When GdO2 (11-1) in C2/m (top layer O, then O and Gd) is calculated with r2SCAN meta-GGA, the γ_surf is 0.91 J/m2.
We ran r2SCAN+rVV10 on the (111) surface of BaSr2O in Fd-3m (ending in half a plane of Sr over Ba) and found that its γ_surf is 0.43 J/m2.
When the (114) surface of Nd4PdO7 in P-1 (ending in O over Nd4PdO5) is calculated with r2SCAN meta-GGA, the γ_surf is 1.39 J/m2.
We ran r2SCAN meta-GGA on Ir2Fe (021) in Cmcm (top layer Fe, then Ir) and found that its γ_surf is 2.55 J/m2.
We ran r2SCAN meta-GGA on Mo9Se11 (110) in Cmcm (top layer Se, then Mo, 2 Se, Se, 2 Mo and 2 Mo) and found that its γ_surf is 0.42 J/m2.
We ran r2SCAN+rVV10 on BiGaBa2P (001) in P2_1/m (top layer Ba, then Bi) and found that its γ_surf is 0.52 J/m2.
We ran r2SCAN+rVV10 on InBiS2 (001) in C2/m (top layer a half layer of In, then S) and found that its γ_surf is 0.58 J/m2.
We ran r2SCAN+rVV10 on rock salt lanthanum monotelluride (110) (top layer LaTe, then LaTe) and found that its γ_surf is 0.91 J/m2.
We ran r2SCAN meta-GGA on InSc2 (0001) in P6_3/mmc (top layer a half layer of Sc, then ScIn) and found that its γ_surf is 1.38 J/m2.
When Ga3Pd2Ba2 (20-1) in C2/m (top layer Ba, then Ga) is calculated with r2SCAN meta-GGA, the γ_surf is 0.68 J/m2.
When TiLa3Sb5 (10-11) in P6_3/mcm (top layer a half layer of TiSb2, then La) is calculated with r2SCAN+rVV10, the γ_surf is 0.99 J/m2.
We ran r2SCAN meta-GGA on TeSeO4 (150) in Cc (top layer Se, then O) and found that its γ_surf is 0.48 J/m2.
When In4Au2Ba3 (100) in C2/m (top layer a half layer of In, then Ba) is calculated with r2SCAN meta-GGA, the γ_surf is 0.61 J/m2.
When Tl5Sr3 (110) in Cmcm (top layer a half layer of Tl, then Tl) is calculated with r2SCAN meta-GGA, the γ_surf is 0.55 J/m2.
We ran r2SCAN meta-GGA on the (101) surface of LaRu2Si2 in I4/mmm (ending in half a plane of La over Ru) and found that its γ_surf is 2.19 J/m2.
We ran r2SCAN meta-GGA on Sc6CN2 (001) in C2/m (top layer Sc, then N, Sc, Sc and C) and found that its γ_surf is 1.97 J/m2.
We ran r2SCAN+rVV10 on the (01-1) surface of Rb4Fe2S5 in P-1 (ending in Rb over 2 Rb) and found that its γ_surf is 0.28 J/m2.
We ran r2SCAN meta-GGA on beta-aluminium titanate (010) (top layer 2 O, then 2 Al) and found that its γ_surf is 1.31 J/m2.
When Hf3C2N (001) in Immm (top layer a half layer of HfN, then HfC) is calculated with r2SCAN meta-GGA, the γ_surf is 2.55 J/m2.
When the (100) surface of MgFe2O4 in Cmcm (ending in MgFe2O4 over MgFe2O4) is calculated with r2SCAN+U, the γ_surf is 1.76 J/m2.
We ran r2SCAN+rVV10 on the (100) surface of Cd2Sn2Sb3As in C2 (ending in half a plane of Sb over CdSn) and found that its γ_surf is 0.59 J/m2.
When Cu2BaS2 (101) in I4/mmm (top layer a half layer of Ba, then Cu) is calculated with r2SCAN meta-GGA, the γ_surf is 0.56 J/m2.
We ran r2SCAN+U on NiMgBaF6 (10-10) in P-31c (top layer Ni (out of MgNi), then a half layer of F, a half layer of F, Mg (out of MgNi) and Ba2F4) and found that its γ_surf is 0.73 J/m2.
We ran r2SCAN meta-GGA on wolframite-type indium vanadate (010) (top layer 2 O, then In) and found that its γ_surf is 0.70 J/m2.
We ran r2SCAN meta-GGA on CuSi2P3 (010) in Cc (top layer CuSiP2, then Si2P2) and found that its γ_surf is 0.94 J/m2.
We ran r2SCAN meta-GGA on Mg6YLa2 (0001) in P6/mmm (top layer a half layer of La2Y, then 6 Mg) and found that its γ_surf is 0.88 J/m2.
When AgCaSb (101) in Pnma (top layer Sb, then Ca) is calculated with r2SCAN meta-GGA, the γ_surf is 0.74 J/m2.
When the (001) surface of VAs2 in C2/m (ending in As over V) is calculated with r2SCAN meta-GGA, the γ_surf is 1.48 J/m2.
We ran r2SCAN meta-GGA on the (001) surface of Y2Si2O7 in P21/m (ending in half a plane of Y over O and 2 O) and found that its γ_surf is 1.59 J/m2.
We ran r2SCAN meta-GGA on the (20-25) surface of Sr2Pt3O8 in R-3m (ending in Sr over 4 O) and found that its γ_surf is 1.28 J/m2.
We ran r2SCAN meta-GGA on orthorhombic beryllium silicon nitride (110) in Pna2_1 (top layer BeN, then BeN and SiN) and found that its γ_surf is 3.41 J/m2.
We ran r2SCAN meta-GGA on CoErSi (001) in Pnma (top layer Er, then Si) and found that its γ_surf is 1.86 J/m2.